Compound; Space group; System; Theory; Remark; Surface energy [J/m²]
RbBr2Cl; Cm; (010) face, slab thickness = 7.7 Å; DFT-LDA; doubtful: it includes the strain energy of another functional's geometry; 0.16